We ran DFT (r2SCAN) on Sc2ZrO (P63/mmc) and found that its magnetization M is 0.00 μB/atom.